LaCo3Si7 [No. 167]
functional: DFT-r2SCAN
unscreened Drude plasma energy: 1.76 eV
minimum unscreened ħω_p over polarizations: 1.44 eV
lowest plasmon energy ħω_pl: 17.69 eV
solar absorptivity of the opaque material: 49 %
luminous transmittance of a 10 nm thick film: 19 %
width of the energy range where the principal components of Re ε differ in sign: 0.00 eV